Computed values

AuSbTe$_{2}$ in P3m1, No. 156 by GGA-PBE -> density of states N(E) averaged over approximately E$_{F}$ ± 0.2 eV 0.329 states/eV per atom
NbTaCN in P3m1, No. 156, (0001)-plane biaxial strain: -0.5% by GGA-PBE -> density of states N(E) averaged over approximately E$_{F}$ ± 0.2 eV 0.398 states/eV per atom, avg. Fermi velocity v$_{F}$ 4.530 10⁵ m/s, E(ε) − E(0) 1.283 meV per atom, average in-plane stress (σ$_{xx}$ + σ$_{yy}$)/2 (tensile > 0) -3.525 GPa
Mo$_{2}$VN$_{3}$ in P$\bar{6}$m2, No. 187, ε$_{biax}$ = +2.4% in the (11$\bar{2}$0) plane, all other strains zero by DFT-LDA -> calculated energy gap 0.00 eV
Mg$_{4}$As$_{2}$O$_{9}$ in P$\bar{3}$, No. 147, P$\bar{3}$-ordered, unlike-pair fraction 67% by HSE06+D3(BJ)-ATM -> calculated direct gap E$_{g}$,dir 2.942 eV
In$_{4}$Se$_{3}$S in P$\bar{6}$m2, No. 187 by PBE+D3(BJ) -> E$_{form}$ -0.51 eV atom⁻¹
Zr$_{2}$N$_{2}$O in P2$_{1}$/m, No. 11, P$\bar{1}$ symmetry prior to optimization by r2SCAN meta-GGA -> total-energy difference E − E_P21/m 0.00 meV per atom
Mg3ZnO4 in Cmmm, -2.4% uniaxial strain along [010] by LAK -> electron effective mass m* 0.33 mₑ
GaMn$_{3}$Li$_{2}$O$_{8}$ in R$\bar{3}$m, No. 166, at p = 8 GPa by r2SCAN meta-GGA -> calculated energy gap 0.00 eV